{"compound": "Au₃In₄Sn₂", "space_group": "No. 164", "system": "uniaxially strained by +2.25% along [0001]", "method": "r2SCAN+SOC", "density of states within about 0.2 eV of the Fermi energy [states/eV per atom]": 0.325}
{"compound": "B2 NiAl", "space_group": "No. 221", "system": "under biaxial strain of +1.5% in the (111) plane", "method": "GGA-PBE", "density of states within about 0.2 eV of the Fermi energy [states/eV per atom]": 0.432, "average electron speed at the Fermi level [10⁵ m/s]": 6.885, "elastic strain energy [meV per atom]": 5.770, "mean in-plane stress (negative in compression) [GPa]": 5.021}